Computed values

At the DFT-HSE06 level, the cobalt chromium oxide CoCrO4 (Cmcm) shows a computed least direct gap of 2.31 eV.
According to r2SCAN+U, NiNb2Te2O10 (P-1) has an energy of formation of -2.0 eV/atom.
According to G0W0 from r2SCAN, the lithium nickel silicide LiNi2Si (Fm-3m) has a lifetime of electrons at 2 eV by G0W0 of 5.2 fs, an inelastic mean free path of electrons at 2 eV by G0W0 of 5.1 nm, an inelastic mean free path of electrons at 5 eV by G0W0 of 1.9 nm, a lifetime of holes at 2 eV by G0W0 of 4.0 fs and an inelastic mean free path of holes at 2 eV by G0W0 of 0.7 nm.
At the DFT-r2SCAN level, a (10-11) slab of sodium molybdenum selenide NaMo6Se8 (R-3) shows a work function of 4.7 eV.